DFT results

Within DFT (PBE), the (001) surface of MnFe2Ni3 (space group P2/m) (18.2 Å film) (remark: doubtful: it includes the strain energy of another functional's geometry) is found to have a surface energy of 2.4 J/m2.